Calculated properties

Formula	System	Theory	Remark	Result
gaseous W2Cl10	from the crystal with space group P-1, 1 formula unit per primitive cell, hypothetical packing copied from the Mo analogue	rev-vdW-DF2	-	dipole moment 0.00 D; lowest harmonic vibrational frequency 45 1/cm; mean W-Cl bond length 2.357 angstrom
gaseous ZrF2(NH2)	name: amidodifluorozirconium	ωB97M-V without VV10//ωB97X-D3(BJ)	-	dipole moment 2.31 D
gaseous Al(hfac)(CH3)2	hfac: hexafluoroacetylacetonate	ωB97X-D3(BJ)	-	dipole moment 1.15 D
gaseous AlC7H19N2, the monomer of Al2(C7H17N2)2H4 (C7H17N2 has SMILES CN(C)CC(C)(C)C[NH-])	from the crystal with space group P21/c, 2 formula units per primitive cell, hypothetical packing copied from the Ga analogue	rev-vdW-DF2	-	dipole moment 4.51 D
an isolated pair of neutral Mn and Rh atoms	lowest electronic state found, positive if the Rh end is positive	scalar-relativistic r2SCAN	-	dipole moment with the atoms 1.2 Å apart -0.40 D; dipole moment with the atoms 1.3 Å apart -0.39 D; dipole moment with the atoms 1.4 Å apart -0.42 D; dipole moment with the atoms 1.5 Å apart 0.38 D; dipole moment with the atoms 1.6 Å apart 0.20 D; dipole moment with the atoms 1.8 Å apart -0.11 D
gaseous CaH2	name: calcium dihydride	ωB97M-V without VV10//ωB97X-D3(BJ)	-	dipole moment 0.08 D
gaseous Ru(C11H17)(C7H5F6) (C11H17 has SMILES CCc1c(C)c(C)[c-](C)c1C, C7H5F6 has SMILES C=C(C=C([CH2-])C(F)(F)F)C(F)(F)F)	from the crystal with space group P21, 2 formula units per primitive cell	rev-vdW-DF2	-	dipole moment 4.57 D; mean Ru-C bond length 2.193 angstrom
gaseous HfEtCl3	name: trichloro(ethyl)hafnium	ωB97M-V without VV10//ωB97X-D3(BJ)	-	dipole moment 1.40 D
gaseous SeMe(NCO)	-	PBE0-D3(BJ)	-	dipole moment 3.17 D; orbital energy of the HOMO -6.46 eV; calculated HOMO–LUMO gap 5.01 eV; vibrational zero-point energy 132.7 kJ mol⁻¹; S⦵(298 K) 339 J/(mol K); harmonic wavenumber of the strongest infrared band 2343 1/cm
free pair of neutral krypton and tin atoms	lowest electronic state located, positive if the negative end points away from Sn	scalar-relativistic r2SCAN	-	dipole moment with the atoms 1.3 Å apart -4.83 D; dipole moment with the atoms 1.4 Å apart -5.03 D; dipole moment with the atoms 1.5 Å apart -5.11 D; dipole moment with the atoms 1.6 Å apart -5.09 D; dipole moment with the atoms 1.8 Å apart -4.79 D; dipole moment with the atoms 2 Å apart -4.26 D
gaseous Hf(C5H5)2(CH3Se)2 (CH3Se has SMILES C[Se-])	from the crystal with space group P41212, 4 formula units per primitive cell	rev-vdW-DF2	-	dipole moment 2.58 D; lowest harmonic vibrational frequency 44 1/cm; mean Hf-Se bond length 2.607 angstrom; mean Hf-C bond length 2.498 angstrom
gaseous SiH2Et2	-	PBE0-D3(BJ)	-	dipole moment 0.83 D; orbital energy of the HOMO -8.05 eV; calculated HOMO–LUMO gap 7.86 eV; vibrational zero-point energy 388.2 kJ mol⁻¹; S⦵(298 K) 361 J/(mol K); harmonic wavenumber of the strongest infrared band 2182 1/cm
gaseous Ir2(C14H18)(CO)4 (C14H18 has SMILES CC1=C(C)C2=C(C)C(C)=C(C)C2=C1C)	from the crystal with space group P21/c, 4 formula units per primitive cell	rev-vdW-DF2	-	dipole moment 7.90 D; mean Ir-C bond length 2.220 angstrom; mean bridged Ir-Ir distance 2.971 Å
gaseous IrO2Cl2	name: dichlorodioxoiridium	ωB97M-V without VV10//ωB97X-D3(BJ)	-	dipole moment 0.28 D
gaseous PH2(iBu)	-	PBE0-D3(BJ)	-	dipole moment 1.39 D; orbital energy of the HOMO -7.08 eV; calculated HOMO–LUMO gap 6.83 eV; vibrational zero-point energy 367.2 kJ mol⁻¹; S⦵(298 K) 352 J/(mol K); harmonic wavenumber of the strongest infrared band 3038 1/cm
gaseous Ga(nBu)Cl2	-	PBE0-D3(BJ)	-	dipole moment 3.61 D; orbital energy of the HOMO -8.27 eV; calculated HOMO–LUMO gap 7.43 eV; vibrational zero-point energy 328.0 kJ mol⁻¹; S⦵(298 K) 425 J/(mol K); harmonic wavenumber of the strongest infrared band 420 1/cm
an isolated pair of neutral Y and Tc atoms	lowest electronic state found, positive if the Tc end is positive	scalar-relativistic r2SCAN	-	dipole moment with the atoms 1.3 Å apart -0.12 D; dipole moment with the atoms 1.4 Å apart -0.64 D; dipole moment with the atoms 1.5 Å apart -1.20 D; dipole moment with the atoms 1.6 Å apart -1.75 D; dipole moment with the atoms 1.8 Å apart -2.50 D; dipole moment with the atoms 2 Å apart -2.56 D
gaseous WO3	-	ωB97X-D3(BJ)	-	dipole moment 5.79 D
free pair of neutral nickel and xenon atoms	lowest electronic state located, positive if the negative end points away from Xe	scalar-relativistic r2SCAN	-	dipole moment with the atoms 1.3 Å apart -1.26 D; dipole moment with the atoms 1.4 Å apart -1.42 D; dipole moment with the atoms 1.5 Å apart -1.40 D; dipole moment with the atoms 1.6 Å apart -1.28 D; dipole moment with the atoms 1.8 Å apart -0.81 D; dipole moment with the atoms 2 Å apart -0.20 D
an isolated pair of neutral Ga and Se atoms	lowest electronic state found, positive if the Se end is positive	scalar-relativistic r2SCAN	-	dipole moment with the atoms 1.2 Å apart 0.20 D; dipole moment with the atoms 1.3 Å apart -0.11 D; dipole moment with the atoms 1.4 Å apart -0.43 D; dipole moment with the atoms 1.5 Å apart -0.75 D; dipole moment with the atoms 1.6 Å apart -1.07 D; dipole moment with the atoms 1.8 Å apart -1.71 D
gaseous Ta(CH3)3Cl2	-	PBE0-D3(BJ)	-	electric dipole moment 0.04 D; E(HOMO) -8.26 eV; calculated HOMO-LUMO gap 5.89 eV; E_ZPE 283.5 kJ mol⁻¹; standard absolute entropy, 298 K 432 J/(mol K)
gaseous Si(OH)3(N(CH3)2)	-	ωB97X-D3(BJ)	-	dipole moment 0.92 D
an isolated pair of neutral Ar and Br atoms	lowest electronic state found, positive if the Br end is positive	scalar-relativistic r2SCAN	-	dipole moment with the atoms 1.8 Å apart -2.27 D; dipole moment with the atoms 2 Å apart -2.17 D; dipole moment with the atoms 2.2 Å apart -1.89 D; dipole moment with the atoms 2.4 Å apart -1.55 D; dipole moment with the atoms 2.6 Å apart -1.19 D; dipole moment with the atoms 2.8 Å apart -0.87 D
gaseous RuH2(CO)4	-	ωB97X-D3(BJ)	-	dipole moment 1.04 D
gaseous FeI	-	PBE0-D3(BJ)	a ground state's spin is unsure	dipole moment 4.43 D; orbital energy of the HOMO -5.54 eV; calculated HOMO–LUMO gap 2.39 eV; vibrational zero-point energy 1.5 kJ mol⁻¹; S⦵(298 K) 268 J/(mol K); harmonic wavenumber of the strongest infrared band 258 1/cm
gaseous CH3OC(CH3)O	-	ωB97X-D3(BJ)	-	dipole moment 1.90 D
gaseous Hf(OSiH2OSiH2OH)Cl3	-	ωB97X-D3(BJ)	-	dipole moment 5.18 D
gaseous CuCp(N2)	-	PBE0-D3(BJ)	-	dipole moment 1.09 D; orbital energy of the HOMO -6.12 eV; calculated HOMO–LUMO gap 4.87 eV; vibrational zero-point energy 240.0 kJ mol⁻¹; S⦵(298 K) 352 J/(mol K); harmonic wavenumber of the strongest infrared band 2366 1/cm
gaseous Fe(dmap)3	dmap: 1-dimethylamino-2-propoxo	PBE0-D3(BJ)	-	dipole moment 0.91 D; orbital energy of the HOMO -6.07 eV; calculated HOMO–LUMO gap 4.74 eV; vibrational zero-point energy 1359.7 kJ mol⁻¹; S⦵(298 K) 752 J/(mol K); harmonic wavenumber of the strongest infrared band 3002 1/cm
free pair of neutral cobalt and krypton atoms	lowest electronic state located, positive if the negative end points away from Kr	scalar-relativistic r2SCAN	-	dipole moment with the atoms 0.25 Å apart 3.13 D; dipole moment with the atoms 0.3 Å apart 2.99 D; dipole moment with the atoms 0.35 Å apart 1.43 D; dipole moment with the atoms 0.4 Å apart 3.80 D; dipole moment with the atoms 0.45 Å apart 3.33 D; dipole moment with the atoms 0.5 Å apart 2.36 D
gaseous Ba(C13H25N2)2 (C13H25N2 has SMILES CC(=CC(C)=NC(C)(C)C)[N-]C(C)(C)C)	from the crystal with space group P21/c, 4 formula units per primitive cell	rev-vdW-DF2	-	dipole moment 1.02 D; mean Ba-N bond length 2.654 angstrom; mean Ba-C bond length 3.167 angstrom
gaseous Ru(cyclo[C(CH(CH2)(CH3))CHCHC(CH3)CHCH])(chd)	chd: 1,3-cyclohexadiene	ωB97X-D3(BJ)	-	dipole moment 2.44 D